ClNU (space group P4/nmm) / MS1 (remark: doubtful: it includes the strain energy of another functional's geometry) / formation energy -1.46 eV/atom
Mo2NiRu3 (space group P3m1) / HSE06 (remark: doubtful: it includes the strain energy of another functional's geometry) / formation energy 0.18 eV/atom
In4GaAlN3As3 (space group Cm) / GGA-PBEsol / formation energy -0.06 eV/atom
KN2Ta (space group I-42d) / r2SCAN+rVV10 / formation energy -1.13 eV/atom
Mo2NiW3 (space group Amm2) / PET-OMat-S (machine-learned potential) / formation energy 0.13 eV/atom
AsAuTe (space group C2/m) / TM (remark: doubtful: it includes the strain energy of another functional's geometry) / formation energy 0.09 eV/atom
Al3Ba6GaGe2Si2 (space group P1) / MACE-MPA-0 (machine-learned potential) / formation energy -0.45 eV/atom
Ga3KNa2Te6 (space group C2/m) / GGA-PBEsol / formation energy -0.45 eV/atom
BiCaKO5Sr (space group Imm2) / HSE06 / formation energy -1.91 eV/atom
AuBaBi2Pt (space group P21/m) / PET-OMAD-S (machine-learned potential) / formation energy -0.58 eV/atom
BiSbSe3 (space group Cm) / r²SCAN (remark: doubtful: it includes the strain energy of another functional's geometry) / formation energy -0.34 eV/atom
In2Al2GaP4As (space group Imm2) / GGA-PBEsol / formation energy -0.37 eV/atom